Simulation summary

GaAlAs₂ [#115], +5.4% shear, axes [100] and [001] / PET-OMat-S+D3(BJ) (machine-learned potential) / strain energy E_s: 10.96 meV per atom / tangential stress: 2.848 GPa
Hf₂P₃ [#63] / MS-PBEl / formation enthalpy: -0.82 eV atom⁻¹
Fe₅Ge [#164], +1% (112̄0) biaxial strain / PBEsol+DMFT / largest lasting magnetic moment of any d shell in the paramagnetic regime: 2.278 Bohr magnetons / maximum instantaneous local moment of a d shell: 2.576 Bohr magnetons
Ga₃AlAsSb₃ [#160] / SevenNet-l3i5 (machine-learned potential) / G_VRH: 19.22 GPa / polycrystalline Young's modulus (Hill): 49.38 GPa / elastic tensor component C11: 64.08 GPa / elastic tensor component C12: 24.49 GPa / elastic tensor component C13: 23.35 GPa / elastic tensor component C33: 73.89 GPa
Zn₂MoO₄ [#15], uniaxial strain ∥ [010]: +1.2% / PBEsol / V/N: 13.2 Å³ per atom
HfW2N [P4/nmm], on the lattice of HfTa2N / HSE12s+SOC / N(E) within ~0.2 eV of E_F: 0.329 states/eV per atom
Zn₂LuSbO₆ [#12] / r2SCAN / median photon energy hν for optical transitions: 9.344 eV
Sc₂Cu₂Al₂InSn [#65], +2.25% (100) biaxial strain / r2SCAN (remark: doubtful) / strain energy E_s: 8.414 meV per atom
Ti₂Co [#139], ε = +2.4% along [110], all other strain components zero / HSE06 / net spin moment: 0.16 μB per atom
NbRuFeIn [F-43m], +3% biaxial strain in the (001) plane, other dimensions held / PBEsol+SOC / N(E) within ~0.2 eV of E_F: 0.321 states/eV per atom / average Fermi velocity: 1.858 10⁵ m/s
IrCr₂SbO₈ [#65], ε = +1.5% along [001], all other strain components zero / PBEsol / net spin moment: 0.33 μB per atom
C₁₈F₁₂ [#15] / rVV10 / lowest optical phonon frequency at Γ (imaginary shown as negative): 10.32 cm^-1
double perovskite Sr₂TiMoO₆ [#225] / HSE06 / V/N: 12.1 Å³ per atom
Au₄CuGa [#65] / MS-PBEl / calculated VBM–CBM gap: 0.00 eV
Zr₃Ni₄Ge₄ [#71] / PBEsol / formation enthalpy: -0.80 eV atom⁻¹
YMnIn [#12] / PET-OMat-S (machine-learned potential) / V/N: 21.5 Å³ per atom